{"formula": "triclinic BaAg2AuBr8", "sg": "P-1, #2", "case": "Au-197 Mossbauer data", "xc": "r2SCAN+rVV10", "Mössbauer quadrupole splitting of gold [mm/s]": 0.76, "electric field gradient Vzz at Au [×10²¹ V/m²]": 6.70, "gold electric field gradient (EFG) asymmetry parameter": 0.68}